Computed values

Formula; Symmetry; Method; Remark; Alloy formation enthalpy from the C2/m parent compounds NbP₂ and TaP₂ [meV per atom]
ordered Ta₀.₅Nb₀.₅P₂; P-1; HSE; doubtful: it includes the strain energy of another functional's geometry; -0.238